First-principles data

We ran r²SCAN+D4 on GaGe3HTe4 (space group #156) and found that its density is 5.46 g/cc and its energy above the lowest-energy combination of other phases is 78 meV per atom. We ran r2SCAN on Be2SrN2 (space group #140) and found that its density is 3.75 g/cc, its energy above the lowest-energy combination of other phases is -122 meV per atom and its cohesive energy E_c is 5.02 eV atom⁻¹.